Calculated properties

r2SCAN+rVV10 run on ZnMe2 adsorbed on bare Ru(0001), coverage 0.99 per nm², intact (remark: this method missed its lab check; at best metastable, as a reacted form is lower in r2SCAN+rVV10) finished: adsorption energy (negative if bound) = -1.48 eV
CCSD(T)//ωB97X-D3(BJ) run on gas-phase DEA pathway of TiF(OH)3 with TiF(OH)2⁻ as the ionic fragment and OH as the neutral fragment (remark: not checked against measurements; spin-contaminated) finished: thermodynamic threshold (T = 0 K) = 4.18 eV
ωB97M-V//PBE0-D3(BJ) run on gas-phase reaction La(iPrCp)3 + HF → La(iPrCp)2F + iPrCpH (remark: not checked against measurements; the saddle lies below the separated products; the reactants first form a complex; the barrier from the reactants' complex may be much higher) finished: ΔH‡ (298 K), one step, relative to separated reactants = -17.5 kJ mol⁻¹, one-step free-energy barrier at T = 298 K and p = 1 bar, measured from the isolated reactants = 24 kJ mol⁻¹, one-step free-energy barrier at T = 500 K and p = 1 bar, measured from the isolated reactants = 54 kJ mol⁻¹, one-step free-energy barrier at T = 700 K and p = 1 bar, measured from the isolated reactants = 84 kJ mol⁻¹
HSE06 run on V_O + H near the interface of a-SiO2 on a-InGaZnO4 (model 2), 5.7 Å into the amorphous SiO2 from interface 1 (remark: one site in one model; not checked against measurements) finished: Eb(H) referenced to H interstitial 5.0 Å inside a-SiO2, bound > 0, EF = EC of a-InGaZnO4 = -0.16 eV
r2SCAN run on Si (Fd-3m), ordered alloy with B on 1 of 32 Si sites, neutral Si31B cell of symmetry I-43m, in shear on (111) along [11-2], other stresses relaxed finished: energy increase ΔE relative to the unsheared crystal at 1.4% shear strain = 0.6 meV atom⁻¹, energy increase ΔE relative to the unsheared crystal at 3.5% shear strain = 3.9 meV atom⁻¹, energy increase ΔE relative to the unsheared crystal at 7% shear strain = 15.8 meV atom⁻¹, energy increase ΔE relative to the unsheared crystal at 10.5% shear strain = 35.0 meV atom⁻¹, energy increase ΔE relative to the unsheared crystal at 14% shear strain = 61.0 meV atom⁻¹, energy increase ΔE relative to the unsheared crystal at 17.5% shear strain = 92.8 meV atom⁻¹
HSE06 run on N on O's site in amorphous In-Ga-Zn oxide (In:Ga:Zn = 1:4:1), mean over sites (remark: a learned potential made the glass; not checked against measurements, and a related check on crystals missed; a single hole may be bound too weakly) finished: Ec − ε(+/0) = 1.08 eV, Ec − ε(0/−) = 1.07 eV, ε(+/0) − Ev = 1.89 eV, ε(0/−) − Ev = 1.90 eV
r2SCAN run on (021) twin boundary in monoclinic ZrO2 (remark: from thin grains and few k-points, so it can be tenths of an eV off; the two grains' band edges are offset, which narrows the gap; a lower structure may exist; may depend on the cell's size) finished: highest occupied state energy referenced to the bulk valence-band maximum = -0.10 eV, lowest unoccupied state relative to the bulk CB minimum = 0.00 eV
r2SCAN ΔSCF on r2SCAN+rVV10 geometries run on hydroxylated (0001) surface of wurtzite ZnO with 5.6 bridging OH groups per nm², C atom (in C2H6Ga; bonded to 3 H and Ga; one of 2 alike) of reacted GaMe3 (split into C2H6Ga (on O) and CH3 (on Zn)), coverage 0.92 per nm² (remark: its lab check passed, but had no case like this; the slab has an unscreened polarization field; the slab's own field lowers the top's lines by roughly 0.2 eV against the substrate's; other products may be lower) finished: carbon 1s ionisation energy referred to the adsorbate-free surface's vacuum level after calibration against a single measured line = 287.27 eV
LC-ωPBE-D3(BJ)/SMD//B3LYP-D4 run on the aqueous cleavage of the Si-C bond of SiF3-CH3 (a cluster model of a low-k organosilicate) by HF with H3O⁺, 3 further explicit waters, etchant at 1 mol/L, its parts already together, associative path (remark: this method missed its lab check; the change with temperature is unreliable) finished: log10(k_Eyring/s⁻¹) per bond at 80 °C with 1 mol/L pre-associated etchant = -11.6
r2SCAN+rVV10//rev-vdW-DF2 run on reaction Ti(CH3)Cl3* + Al* → Ti(CH3)Cl2* + AlCl* on Al-terminated γ-TiAl(110) (remark: the same calculation in rev-vdW-DF2 missed its lab check; the slab's lower magnetic state isn't used) finished: barrier height from the separately adsorbed reactants = 0.25 eV
rev-vdW-DF2//r2SCAN+rVV10 run on α-cristobalite SiO2(101) with 4.9 single silanols per nm², reaction O-H* + VO(OiPr)3 → O-VO(OiPr)2* + iPrOH (first ligand exchange), 1.63 nm² cell (remark: not checked against measurements) finished: adsorption energy before reaction (negative if bound) = -1.24 eV, energy change on going from the separated reactants to the separated products = -0.53 eV, overall reaction energy at the best site found, separated reactants to separated products = -0.58 eV, E(adsorbed products) − E(separated reactants), before desorption = -0.61 eV, energy needed to release the adsorbed product into the gas phase = 0.08 eV
r2SCAN+rVV10 run on bare (0001) facet of β-phase Si3N4, band of the rock of CH3 bonded to N (the 2nd highest in wavenumber of 3 such; 6 modes per cell) at the reacting site after the step Hf(NEtMe)4 → Hf(NEtMe)3* + NEtMe*, 1.5 nm² cell (remark: not checked against measurements; the product may have lower forms) finished: infrared band strength per cell for out-of-plane polarisation = 4.2 km/mol